Simulation summary

Zr4CN (Imma) was studied in r2SCAN, where its volume dependence of the magnetic moment, ∂ln m/∂ln V equals -4.75 and its bulk modulus under hydrostatic loading equals 137 GPa.

LaBiSe$_3$ (Cmcm) was studied in r²SCAN + SOC, where its SOC-induced valence-band spin splitting equals 0.00 meV, its valence-band linear Rashba/Dresselhaus spin-splitting coefficient equals 0.00 eV Å, its spin-splitting energy ΔE (CB) equals 0.00 meV and its conduction-band spin-splitting constant α equals 0.00 eV Å.

Within r²SCAN+rVV10, C6H4CuN4O2 (P212121) is found to have a Cu local moment of 0.64 μB.

Within r2SCAN, K$_3$ScTa$_2$O$_8$ (P-3m1) is found to have an n-type DOS effective mass of 2.1 m_e, a N$_C$ (300 K) of 7.7e+19 cm⁻³, a spacing of the two lowest CBs of 0.00 eV, a hole eff. mass of 3.3 m_e, a density of states effective mass of holes of 7.8 m_e and an effective density of states in the valence band at room temperature of 5.4e+20 cm⁻³.